bare α-Al2O3(0001), Al atom (in C4H10AlO; bonded to O and C, and to 3 O of the surface) of reacted AlMe2(OiPr) (split into C4H10AlO (on Al and O) and CH3 (on Al)), coverage 0.73 per nm²
functional: PBEsol ΔSCF on r2SCAN+rVV10 geometries
remark: not checked against measurements; other products may be lower
Al 2p3/2 core-electron binding energy shift (ΔCEBE) from Al attached to O and 2 C in gaseous (CH3)2AlOCH(CH3)2: 0.38 eV